## K2UReO6 (space group Fm-3m)
r2SCAN+U results
volume: 13.9 Å³/atom

## tetragonal Pd₂Ba₃O₄Br₂ (space group I4/mmm)
DFT-HSE06 results
volume: 20.7 Å³/atom

## hexagonal thallium magnesium vanadium oxide (TlMgVO₄) (space group P6₃)
DFT-r2SCAN results
volume: 17.3 Å³/atom

## monoclinic Mn₂Tl₃As₂F₁₃ (space group C2/m)
r2SCAN+U results
volume: 16.0 Å³/atom